First-principles data

Mo(110)-(2×1)-O (0.5 ML, threefold hollow sites), reaction HfCl4 → HfCl3* + Cl* at a full inhibitor layer of (dimethylamino)trimethylsilane (bound by SiMe3(NMe2) → SiC3H9* + C2H6N*; 1.1 per nm²), less one molecule per cell,, in-plane cell area 1.82 nm² / rev-vdW-DF2//r2SCAN+rVV10 (remark: not checked against measurements; from a constrained structure, not a true saddle) / E<sub>TS</sub> relative to the separated reactants: -2.36 eV
bare W(110), reaction [C4H9S]* + HfCp(OMe)3 → OMe* + [C4H9S]Hf(C5H5)(OMe)2 (HfCp(OMe)3 = (cyclopentadienyl)trimethoxohafnium) at a full inhibitor layer of butanethiol (bound by BuSH → C4H9S* + ½ H2; 6.1 per nm²), less one molecule per cell,, 1.48 nm² cell / rev-vdW-DF2//r2SCAN+rVV10 (remark: not checked against measurements; from a constrained structure, not a true saddle; the reference layer relaxed to a lower form) / E<sub>TS</sub> relative to the separated reactants: 3.31 eV / surface reaction barrier starting from the adsorbed state: 3.95 eV
bare TiN(100), reaction Ru(cymene)(chd) → Ru(chd)* + cymene* (Ru(cymene)(chd) = (1,3-cyclohexadiene)(p-cymene)ruthenium) at a full inhibitor layer of butanethiol (bound by BuSH → C4H9S* + ½ H2; 5.6 per nm²), 1.78 nm² cell / rev-vdW-DF2//r2SCAN+rVV10 (remark: not checked against measurements; a structure isn't fully relaxed; a surface atom is drawn up, over an unknown barrier; its electronic state is in doubt; the reference layer relaxed to a lower form; the top may be a constrained point on the way into the layer) / E<sub>TS</sub> relative to the separated reactants: 8.38 eV / transition-state energy difference between the inhibited and uninhibited surfaces (inhibited − uninhibited, each at its best site): 8.35 eV
clean Cu(111) surface, reaction [C2H2N3]* + Ru(EtCp)2 → EtCp* + [C2H2N3]Ru(EtCp)* (Ru(EtCp)2 = bis(ethylcyclopentadienyl)ruthenium) at a full inhibitor layer of 1,2,4-triazole (bound by triazole → C2H2N3* + ½ H2; 5.4 per nm²), in-plane cell area 1.48 nm² / r2SCAN+rVV10 (remark: not checked against measurements; from a constrained structure, not a true saddle; its electronic state is in doubt) / E<sub>TS</sub> relative to the separated reactants: 3.56 eV / surface reaction barrier starting from the adsorbed state: 4.31 eV
clean Rh(111) surface, reaction MoO2Cl2 → MoO2Cl* + Cl* at a full inhibitor layer of aniline (bound by aniline → C6H6N* + ½ H2; 3.0 per nm²), in-plane cell area 0.99 nm² / rev-vdW-DF2//r2SCAN+rVV10 (remark: not checked against measurements; its electronic state is in doubt; r2SCAN+rVV10's magnetism here may be an artefact) / E<sub>TS</sub> relative to the separated reactants: -0.07 eV / surface reaction barrier starting from the adsorbed state: 0.80 eV / reaction energy with the products still adsorbed, referenced to the separated reactants: -0.83 eV
amorphous Al2O3 with 7.2 F per nm², reaction Mo(PhEt)2 → Mo(PhEt)* + PhEt (Mo(PhEt)2 = bis(ethylbenzene)molybdenum), 2.22 nm² cell / optB88-vdW//r2SCAN+rVV10 (remark: r2SCAN+rVV10 missed its lab check on barriers; a higher saddle may lie on the way; a lower path may exist; a structure isn't fully relaxed; one patch of a glass that a learned potential made; the saddle covers only part of the step; the slab has a lower form) / E<sub>TS</sub> relative to the separated reactants: 0.62 eV
a-HfO<sub>2</sub> slab with 6.7 surface OH per nm², reaction O-H* + Hf(NMe2)4 → O-Hf(NMe2)3* + HNMe2 (Hf(NMe2)4 = tetrakis(dimethylamido)hafnium) at a full inhibitor layer of hexanethiol (bound by HexSH + OH* → C6H13S* + H2O; 4.2 per nm²), less one molecule per cell,, in-plane cell area 1.19 nm² / ωB97M-V//r2SCAN+rVV10 (remark: not checked against measurements; one patch of a glass that a learned potential made; the top may be a constrained point on the way into the layer) / E<sub>TS</sub> relative to the separated reactants: 0.62 eV / transition-state energy difference between the inhibited and uninhibited surfaces (inhibited − uninhibited, each at its best site): 2.75 eV
β-Si3N4(0001) with 6.0 OH and 6.0 NH per nm², carrying the product of O-H* + Ru(EtCp)(dmpd) → O-Ru(EtCp)* + Hdmpd, reaction Ru(EtCp)* + H2 → RuH(EtCp)* + H* (with that H on an atom that held the fragment), 1.50 nm² cell / ωB97M-V//r2SCAN+rVV10 (remark: not checked against measurements; the reference surface relaxed to a lower form; the slab has a lower form) / E<sub>TS</sub> relative to the separated reactants: 0.76 eV / reaction energy with the products still adsorbed, referenced to the separated reactants: -0.07 eV
Si(100)-(2×1) surface with one NH<sub>2</sub> and one H per dimer and all NH<sub>2</sub> groups aligned on one side of the row, reaction Si-H* + Ru(EtCp)2 → Si-Ru(EtCp)* + EtCpH (Ru(EtCp)2 = bis(ethylcyclopentadienyl)ruthenium) at a full inhibitor layer of butanethiol (bound by BuSH + NH2* → C4H9S* + NH3; 3.4 per nm²), in-plane cell area 1.18 nm² / rev-vdW-DF2//r2SCAN+rVV10 (remark: not checked against measurements) / E<sub>TS</sub> relative to the separated reactants: 1.84 eV / surface reaction barrier starting from the adsorbed state: 2.45 eV / reaction energy with the products still adsorbed, referenced to the separated reactants: 1.67 eV / reaction energy including product desorption, relative to the separated reactants: 1.15 eV
amorphous SiO2 with 4.1 OH per nm², reaction O-[C3H9Si]* + TiBr4 → O-TiBr3* + [C3H9Si]Br at a full inhibitor layer of (dimethylamino)trimethylsilane (bound by SiMe3(NMe2) + H* → SiC3H9* + C2H7N; 2.8 per nm²), less one molecule per cell,, 1.45 nm² cell / rev-vdW-DF2//r2SCAN+rVV10 (remark: not checked against measurements; one patch of a glass that a learned potential made; the slab has a lower form) / E<sub>TS</sub> relative to the separated reactants: 1.69 eV / surface reaction barrier starting from the adsorbed state: 2.13 eV / reaction energy with the products still adsorbed, referenced to the separated reactants: 0.35 eV / reaction energy including product desorption, relative to the separated reactants: 0.25 eV
wurtzite CoO(0001) with 5.7 bridging OH per nm² (a model of cobalt's native oxide), reaction O-[C3H9Si]* + HfCl4 → O-HfCl3* + [C3H9Si]Cl at a full inhibitor layer of (dimethylamino)trimethylsilane (bound by SiMe3(NMe2) + H* → SiC3H9* + C2H7N; 2.8 per nm²), less one molecule per cell,, 1.40 nm² cell / r2SCAN+rVV10 (remark: not checked against measurements; a higher saddle may lie on the way; from a constrained structure, not a true saddle) / E<sub>TS</sub> relative to the separated reactants: -0.96 eV / surface reaction barrier starting from the adsorbed state: 2.35 eV
bare Ru(0001), reaction [C5H14NSi]* + TiBr4 → Br* + [C5H14NSi]TiBr3* at a full inhibitor layer of (dimethylamino)trimethylsilane (bound by SiMe3(NMe2) → SiC5H14N* + ½ H2; 1.9 per nm²), 1.57 nm² cell / rev-vdW-DF2//r2SCAN+rVV10 (remark: not checked against measurements; from a constrained structure, not a true saddle; the top may be a constrained point on the way into the layer) / E<sub>TS</sub> relative to the separated reactants: -0.54 eV